Crystal & Symmetry & System & Functional & Remark & Result \\
\hline
GdHI2 & P63/mmc & - & HSE06 hybrid DFT & without spin-orbit coupling & minimum vertical separation between the two lowest conduction bands near the CBM (HSE06, up to 5 eV) 0.00 eV; HSE06 mean in-plane electron mass m*$_{∥}$ 1.65 m_0 \\
rhombohedral CdAlSbS & R3m, rhombohedral & - & HSE06 hybrid DFT & - & minimum vertical separation between the two lowest conduction bands near the CBM (HSE06, up to 5 eV) 1.77 eV \\
thiogallate-type CdAl$_{2}$Se$_{4}$ & - & - & HSE06 hybrid DFT & - & minimum vertical separation between the two lowest conduction bands near the CBM (HSE06, up to 5 eV) 0.77 eV \\
monoclinic Cu$_{2}$ZnSiSe$_{2}$S$_{2}$ & C2, monoclinic & - & HSE06 hybrid DFT & - & minimum vertical separation between the two lowest conduction bands near the CBM (HSE06, up to 5 eV) 0.59 eV \\
monoclinic Pb$_{3}$TiO$_{5}$ & P2$_{1}$, monoclinic & carriers: electrons & HSE06 hybrid DFT & - & minimum vertical separation between the two lowest conduction bands near the CBM (HSE06, up to 5 eV) 0.11 eV \\
orthorhombic Ba$_{2}$SmInSe$_{5}$ & Cmc2$_{1}$, orthorhombic & - & HSE06 hybrid DFT & without spin-orbit coupling & minimum vertical separation between the two lowest conduction bands near the CBM (HSE06, up to 5 eV) 0.50 eV \\
tetragonal Mg$_{2}$SnGeP$_{4}$ & I$\bar{4}$, tetragonal & - & HSE06 hybrid DFT & - & minimum vertical separation between the two lowest conduction bands near the CBM (HSE06, up to 5 eV) 0.10 eV \\
monoclinic Cu$_{2}$ZnGeTeS$_{3}$ & Cm, monoclinic & - & HSE06 hybrid DFT & - & minimum vertical separation between the two lowest conduction bands near the CBM (HSE06, up to 5 eV) 1.22 eV \\
BeSnP2 & I-42d & - & HSE06 hybrid DFT & - & minimum vertical separation between the two lowest conduction bands near the CBM (HSE06, up to 5 eV) 0.13 eV \\
monoclinic Tl$_{2}$Hg$_{3}$Te$_{4}$ & C2/c, monoclinic & - & HSE06 hybrid DFT & - & minimum vertical separation between the two lowest conduction bands near the CBM (HSE06, up to 5 eV) 0.35 eV; larger of the electron and hole density-of-states effective masses (HSE06) 0.436 m_0 \\
stannite Cu$_{2}$BeSnS$_{4}$ & - & - & HSE06 hybrid DFT & - & minimum vertical separation between the two lowest conduction bands near the CBM (HSE06, up to 5 eV) 1.30 eV \\
defect chalcopyrite CdIn$_{2}$Te$_{4}$ & - & - & HSE06 hybrid DFT & - & minimum vertical separation between the two lowest conduction bands near the CBM (HSE06, up to 5 eV) 0.78 eV \\
monoclinic NaBiO$_{2}$ & C2/c, monoclinic & - & HSE06 hybrid DFT & - & minimum vertical separation between the two lowest conduction bands near the CBM (HSE06, up to 5 eV) 1.40 eV \\
perovskite CaTiO$_{3}$ & Pnma, orthorhombic & carriers: electrons & HSE06 hybrid DFT & - & minimum vertical separation between the two lowest conduction bands near the CBM (HSE06, up to 5 eV) 0.02 eV \\
defect chalcopyrite HgIn$_{2}$Te$_{4}$ & I$\bar{4}$, tetragonal & - & HSE06 hybrid DFT & - & minimum vertical separation between the two lowest conduction bands near the CBM (HSE06, up to 5 eV) 0.75 eV \\
orthorhombic BaAu$_{2}$SnS$_{4}$ & C222$_{1}$, orthorhombic & - & HSE06 hybrid DFT & - & minimum vertical separation between the two lowest conduction bands near the CBM (HSE06, up to 5 eV) 0.65 eV \\